La2FeAlO6 (No. 148); GGA-PBE; cell length a: 5.488 angstrom; lattice constant c: 13.17 angstrom; density ρ: 6.625 g/cm^3; average nearest-neighbour interatomic distance: 2.032 angstrom